Simulation summary

According to r²SCAN+rVV10, Sc5Co4Pt (P4/mmm, No. 123) has a calculated Eg of 0.00 eV.
According to GGA-PBEsol, ScAlGe (P2_1/m, No. 11) has an atomic volume of 17.6 Å^3/atom.
According to GGA-PBEsol, ScGaAl2N4 (Cmmm) has a calculated Eg of 2.07 eV.
At the GGA-PBEsol level, SrFe2Sb2 (P-3m1, No. 164) (using the SrMn2Sb2 cell parameters) shows a lowest zone-centre optic mode frequency (negative when imaginary) of 31.91 cm^-1.
In the lab, unstrained SiC (3C, F-43m) shows a smallest direct gap of 6.0 eV (298 K). At the r²SCAN+D3(BJ)-ATM level, 8H-SiC (-3% [1-100] uniaxial strain) shows a calculated smallest direct gap of 3.165 eV.
According to LDA, Hg4Zn2S3Se3 (P3m1) (-1.5% biaxial strain in the (0001) plane) has a calculated Eg of 0.00 eV.
According to r²SCAN, TiGaTa2C4 (P2/m, No. 10) has an average nearest-neighbor distance at the 6-coordinate Ga site of 2.218 Å.
According to GAM, SrPb4Se2S3 (Immm, No. 71) has an atomic volume of 30.2 Å^3/atom.
At the PET-OMat-S (machine-learned potential) level, Cs2VI3F (Immm, No. 71) (+1% [010] uniaxial strain) shows an atomic volume of 38.9 Å^3/atom.
At the GGA-PBEsol level, Cd2Sc3InO8 (R-3m) (-2.4% biaxial strain in the (0001) plane) (remark: without LO-TO splitting) shows a top zone-centre optical mode of 636 cm^-1.
At the r²SCAN level, LaCO3F (P-62m, No. 189) ([0001]–[11-20] shear strain: +1.2%) shows a total energy per atom referenced to zero strain of 0.209 meV atom⁻¹ and a shearing stress of 0.449 GPa.
According to GGA-PBEsol, CaCu5-type SrPt5 (biaxially strained by -1.2% in the (10-10) plane) has a density of states N(E) averaged over approximately EF ± 0.2 eV of 0.580 states/eV per atom, a total energy per atom referenced to zero strain of 5.435 meV atom⁻¹ and a mean biaxial stress (tension positive) of -4.101 GPa.
At the SCAN level, RbMgAgTe2 (I-4m2, No. 119) (-1% [001] uniaxial strain) shows an atomic volume of 31.5 Å^3/atom.
At the DSH level, CsK2OCl (P4/mbm) shows a calculated Eg of 3.97 eV.
According to r²SCAN, BeZn3Te4 (I-42m, No. 121) (biaxially strained by -1% in the (001) plane) has an atomic volume of 26.7 Å^3/atom.
At the N12 level, Ba2Cu3S5 (Cmmm, No. 65) (biaxially strained by +1% in the (001) plane) shows a density of states N(E) averaged over approximately EF ± 0.2 eV of 0.341 states/eV per atom, a total energy per atom referenced to zero strain of 1.926 meV atom⁻¹ and a mean biaxial stress (tension positive) of 1.560 GPa.